| compound | space group | case | theory | result |
|---|---|---|---|---|
| Zr5VC6 | No. 12 | - | MS-PBEl | electronic DOS in a window of about ±0.4 eV centered on the Fermi energy 0.262 states/eV per atom |
| Pd4In3 | No. 148 | +1.5% [1-100] uniaxial strain | HSE12s | electronic DOS in a window of about ±0.4 eV centered on the Fermi energy 0.284 states/eV per atom |
| MoAl12 | No. 204 | - | GGA-PBEsol | electronic DOS in a window of about ±0.4 eV centered on the Fermi energy 0.341 states/eV per atom |
| Fe2S3N | No. 12 | C2/m-ordered, unlike-pair fraction 50% | r2SCAN+rVV10 | electronic DOS in a window of about ±0.4 eV centered on the Fermi energy 0.363 states/eV per atom; energy difference ΔE with respect to the Pm ordered configuration 5.152 meV per atom |
| Na4Co3IrTe8 | No. 166 | in the Ag4Co3IrTe8 lattice | r²SCAN | electronic DOS in a window of about ±0.4 eV centered on the Fermi energy 0.214 states/eV per atom |
| Ta2Sn2S7Se | No. 156 | external pressure of 1 GPa | LDA | electronic DOS in a window of about ±0.4 eV centered on the Fermi energy 0.337 states/eV per atom |
| Ti5Ru6Al | Immm | - | HSE | electronic DOS in a window of about ±0.4 eV centered on the Fermi energy 0.221 states/eV per atom |
| Fe9Al2Ge | No. 164 | - | GGA-PBEsol | electronic DOS in a window of about ±0.4 eV centered on the Fermi energy 0.697 states/eV per atom; degree of spin polarisation around EF -32.55 %; shear modulus (VRH average) 70.83 GPa; Young's modulus E in the Hill approximation 189.3 GPa; elastic tensor component C11 339.1 GPa; elastic tensor component C12 139.0 GPa |